Crystal; Symmetry; Functional; Formation energy [eV per atom]
Pb4Cd3S5Te2; Cm, No. 8; hybrid DFT (HSE06); -0.5